Calculated properties

| Crystal | Case | Functional | Remark | Core-level I 3d5/2 binding-energy shift (relative to I bonded to Ti in gaseous titanium tetraiodide) [eV] | Initial-state part of the I 3d5/2 shift (relative to I bonded to Ti in gaseous titanium tetraiodide) [eV] | Final-state (screening) part of the I 3d5/2 shift (relative to I bonded to Ti in gaseous titanium tetraiodide) [eV] |
|---|---|---|---|---|---|---|
| bare (-111) surface of monoclinic HfO2 | I atom (bonded to 2 Hf of the surface) of reacted TiI4 (split into I3Ti (on Hf and O) and I (on Hf)), coverage 0.76 × 10¹⁴ cm⁻² | r2SCAN ΔSCF on r2SCAN+rVV10 geometries | not checked against measurements; other products may be lower | -2.11 | -1.26 | -0.85 |